SiO2 glass of ordinary density modelled by the bond-switching method, one H2O molecule, transition state at a single cell's bottleneck: centre to nearest atom of the empty glass 2.33 Å, ring composition 7 Si and 7 O, shortest guest–glass separation H···O 1.80 Å
functional: r²SCAN+rVV10
remark: the glass is a bond-switching model
sum of the net Bader charges of the molecule's atoms: -0.01 e
maximum intramolecular bond distance: 0.969 Å
greatest distance moved by any atom of the glass: 0.34 Å
ΔE_strain of the amorphous host: 0.35 eV